DFT results

SiO2(101) (α-cristobalite, 4.9 single silanols/nm²), reaction O-SiHCl2* + H2O2 → O-SiCl2(OH)* + H2O (oxidant's insertion; following O-H* + SiHCl3 → O-SiHCl2* + HCl; the grafted Si is bonded to one O of the surface), periodic cell with a 1.63 nm² cross section | HSE06-D3(BJ)//r2SCAN+rVV10 | calculated gap of the thin slab with its surface states (before the step): 7.79 eV | highest occupied level of the slab (before the step, relative to vacuum): -9.01 eV | lowest unoccupied level of the slab (before the step, relative to vacuum): -1.22 eV | calculated gap of the thin slab with its surface states (after the step, with any gaseous product gone): 7.70 eV | highest occupied level of the slab (after the step, with any gaseous product gone, relative to vacuum): -9.22 eV | lowest unoccupied level of the slab (after the step, with any gaseous product gone, relative to vacuum): -1.52 eV
β-Si3N4(0001) terminated with 6.0 NH2 and 6.0 NH groups per nm², reaction N-H* + BEt3 → N-BEt2* + C2H6 (first ligand exchange), periodic cell with a 1.50 nm² cross section | r2SCAN+rVV10 | calculated gap of the thin slab with its surface states (before the step): 3.70 eV | calculated gap of the thin slab with its surface states (at the transition state): 3.85 eV | calculated gap of the thin slab with its surface states (after the step, with any gaseous product gone): 3.90 eV
Cl-terminated Si(100)-(2×1) (one Cl per dimer atom), etch step (*Si)2(*SiCl)SiCl + Cl2(g) → (*Si)2SiCl2 + *SiCl2 (Cl2 breaking the Si-Si dimer bond; biaxially strained by -2%), periodic slab with a lateral area of 1.14 nm² | HSE06-D3(BJ)//r2SCAN+rVV10 (remark: its k-points omit Γ, so the gap may be too wide) | calculated gap of the thin slab with its surface states (before the step): 1.89 eV | highest occupied level of the slab (before the step, relative to vacuum): -6.31 eV | lowest unoccupied level of the slab (before the step, relative to vacuum): -4.42 eV | calculated gap of the thin slab with its surface states (after the step, with any gaseous product gone): 1.89 eV | highest occupied level of the slab (after the step, with any gaseous product gone, relative to vacuum): -6.32 eV | lowest unoccupied level of the slab (after the step, with any gaseous product gone, relative to vacuum): -4.43 eV
(11-20) surface of 4H-SiC with H adsorbed on the remaining sites, reaction AlCl3(g) → AlCl2* + Cl* (dissociative adsorption; AlCl2 goes to the C atom and Cl to the Si atom) at two bonded surface atoms (bare Si and bare C), periodic cell with a 1.07 nm² cross section | HSE06-D3(BJ)//r2SCAN+rVV10 (remark: its k-points omit Γ, so the gap may be too wide; the saddle covers only a later part of the step) | calculated gap of the thin slab with its surface states (at the transition state): 4.43 eV
Ge(111):H (1 H per top Ge), etch step (*Ge)GeBr3 + Br2(g) → *GeBr + GeBr4(g) (Br2 breaking the last Ge-Ge back bond), periodic slab with a lateral area of 1.25 nm² | HSE06-D3(BJ)//r2SCAN+rVV10 (remark: its k-points omit Γ, so the gap may be too wide) | calculated gap of the thin slab with its surface states (before the step): 1.82 eV | highest occupied level of the slab (before the step, relative to vacuum): -5.46 eV | lowest unoccupied level of the slab (before the step, relative to vacuum): -3.64 eV | calculated gap of the thin slab with its surface states (after the step, with any gaseous product gone): 1.82 eV | highest occupied level of the slab (after the step, with any gaseous product gone, relative to vacuum): -5.16 eV | lowest unoccupied level of the slab (after the step, with any gaseous product gone, relative to vacuum): -3.34 eV
chlorinated α-Al2O3(0001) with surface densities of 5.1 nm⁻² terminal Cl and 5.1 nm⁻² bridging OH, reaction O-H* + TiCl4 → O-TiCl3* + HCl (first ligand exchange), periodic cell with a 1.37 nm² cross section | HSE06-D3(BJ)//r2SCAN+rVV10 | calculated gap of the thin slab with its surface states (before the step): 6.88 eV | highest occupied level of the slab (before the step, relative to vacuum): -9.46 eV | lowest unoccupied level of the slab (before the step, relative to vacuum): -2.58 eV | calculated gap of the thin slab with its surface states (after the step, with any gaseous product gone): 3.39 eV | highest occupied level of the slab (after the step, with any gaseous product gone, relative to vacuum): -8.70 eV | lowest unoccupied level of the slab (after the step, with any gaseous product gone, relative to vacuum): -5.31 eV